crystal  system  functional  remark  distance between the silver solute and its closest copper neighbor [angstrom]  Bader charge on the Ag solute atom [e]  Voronoi cell volume of the Ag solute [Å^3]
silver segregated at the Cu(111)∥Mo(110) coincidence interface  most stable site, 1 solute atom per 1.11 nm² of interface area, commensurate at 10:8 surface cells, rotation 5.3°, ε(Mo) = 0.3% and -1.7%  r²SCAN  an idealized interface, with no sites tried inside the Mo  2.57  -0.17  12.5